IrPtBi6 (No. 12), 193Ir nuclear gamma resonance (NGR) spectrum
functional: r²SCAN+rVV10
chemical isomer shift of Ir relative to iridium metal: -0.54 mm/s

AlRuIrO6 (P-31c), 193Ir Mössbauer spectrum
functional: DFT-r2SCAN
chemical isomer shift of Ir relative to iridium metal: -0.61 mm/s

La12RhIr6 (R-3), 193Ir Mössbauer spectrum
functional: DFT-r2SCAN
chemical isomer shift of Ir relative to iridium metal: 3.16 mm/s

KIrV2O8 (No. 12), 193Ir nuclear gamma resonance (NGR) spectrum
functional: DFT-r2SCAN
chemical isomer shift of Ir relative to iridium metal: 0.04 mm/s

Fe15Ir (No. 221), 193Ir nuclear gamma resonance (NGR) spectrum
functional: DFT-r2SCAN
chemical isomer shift of Ir relative to iridium metal: 0.99 mm/s
nuclear quadrupole splitting of Ir: 0.00 mm/s

Ir2CuInB (No. 123), 193Ir nuclear gamma resonance (NGR) spectrum
functional: DFT-r2SCAN
chemical isomer shift of Ir relative to iridium metal: -0.91 mm/s

NiIrSe6 (No. 2), 193Ir nuclear gamma resonance (NGR) spectrum
functional: DFT-r2SCAN
chemical isomer shift of Ir relative to iridium metal: -0.63 mm/s

MoFeIr2 (No. 139), 193Ir nuclear gamma resonance (NGR) spectrum
functional: DFT-r2SCAN
chemical isomer shift of Ir relative to iridium metal: 0.90 mm/s

MgIrGe (No. 189), 193Ir nuclear gamma resonance (NGR) spectrum
functional: DFT-r2SCAN
chemical isomer shift of Ir relative to iridium metal: -0.14 mm/s

Ba2PtIrO6 (No. 12), 193Ir nuclear gamma resonance (NGR) spectrum
functional: DFT-r2SCAN
chemical isomer shift of Ir relative to iridium metal: 0.21 mm/s

GdCrIrO6 (No. 163), 193Ir nuclear gamma resonance (NGR) spectrum
functional: DFT-r2SCAN
chemical isomer shift of Ir relative to iridium metal: 0.43 mm/s

TiIr4Zn3 (No. 139), 193Ir nuclear gamma resonance (NGR) spectrum
functional: DFT-r2SCAN
chemical isomer shift of Ir relative to iridium metal: -0.54 mm/s

RhIrZnSi (F-43m), 193Ir Mössbauer spectrum
functional: DFT-r2SCAN
chemical isomer shift of Ir relative to iridium metal: -0.89 mm/s
nuclear quadrupole splitting of Ir: 0.00 mm/s

ZrIrSi (No. 189), 193Ir nuclear gamma resonance (NGR) spectrum
functional: DFT-r2SCAN
chemical isomer shift of Ir relative to iridium metal: 0.16 mm/s

KIrCl4 (No. 15), 193Ir nuclear gamma resonance (NGR) spectrum
functional: r²SCAN+rVV10
chemical isomer shift of Ir relative to iridium metal: -1.86 mm/s

HfRhIrSn (F-43m), 193Ir Mössbauer spectrum
functional: DFT-r2SCAN
chemical isomer shift of Ir relative to iridium metal: 0.16 mm/s

Y3Sc3IrGe2 (Amm2), 193Ir Mössbauer spectrum
functional: DFT-r2SCAN
chemical isomer shift of Ir relative to iridium metal: 2.29 mm/s

Ba3Gd2IrO9 (No. 164), 193Ir nuclear gamma resonance (NGR) spectrum
functional: DFT-r2SCAN
chemical isomer shift of Ir relative to iridium metal: 0.94 mm/s

half-Heusler HfIrAs (No. 216), 193Ir nuclear gamma resonance (NGR) spectrum
functional: DFT-r2SCAN
chemical isomer shift of Ir relative to iridium metal: 0.40 mm/s
nuclear quadrupole splitting of Ir: 0.00 mm/s

MnIrTe4 (No. 10), 193Ir nuclear gamma resonance (NGR) spectrum
functional: r²SCAN+rVV10
chemical isomer shift of Ir relative to iridium metal: -0.71 mm/s

LaIrPd (No. 74), 193Ir nuclear gamma resonance (NGR) spectrum
functional: DFT-r2SCAN
chemical isomer shift of Ir relative to iridium metal: 0.92 mm/s

Y2RuIrGa (No. 44), 193Ir nuclear gamma resonance (NGR) spectrum
functional: DFT-r2SCAN
chemical isomer shift of Ir relative to iridium metal: 1.55 mm/s

CaLaIr2Ga (Imm2), 193Ir Mössbauer spectrum
functional: DFT-r2SCAN
chemical isomer shift of Ir relative to iridium metal: 1.16 mm/s

CoNi2Ir (No. 25), 193Ir nuclear gamma resonance (NGR) spectrum
functional: DFT-r2SCAN
chemical isomer shift of Ir relative to iridium metal: 0.92 mm/s